Simulation summary

According to r²SCAN, Sc₂InS (P6₃/mmc, #194) has a density ρ of 4.69 g/cc, a decomposition energy (negative if stable) of 14 meV atom⁻¹, a cohesive energy (E_coh) of 4.68 eV/atom and an electronic density of states at the Fermi level N(EF) of 0.51 per eV per atom.

According to r²SCAN, Cd(OH)Cl (P6₃mc, #186) has an electronic dielectric constant of 3.38.

According to Ziman's formula (on r²SCAN's electron-phonon coupling, with PBEsol's spin-orbit correction), LiIr (P-6m2, #187) has a relative increase in electron-phonon resistivity with temperature at 300 K in r²SCAN (spin-orbit correction included, if any) of 0.356 % per K.

According to r²SCAN+rVV10, Dy5SnSe4 (I4/m) (remark: 4f moments left out) has a magnetic moment per atom of 0.00 μB/atom.